Calculated properties

GW (G₀W₀@PBEsol) gives ordered Hf0.25Zr0.75O2 in No. 115 (+1.5% biaxial strain parallel to (100)) a theoretical electronic band gap of 5.75 eV. rev-vdW-DF2 predicts that CaO3SnZn in No. 99 (under an applied pressure of 4 GPa) has a theoretical electronic band gap of 0.30 eV. DFT-PBE gives Al2B3N4P in No. 44 (sheared by +2.25% between the [001] and [100] axes) a theoretical electronic band gap of 0.94 eV. DFT-PBEsol gives C6Nb3Si2Ti in No. 156 a theoretical electronic band gap of 0.00 eV.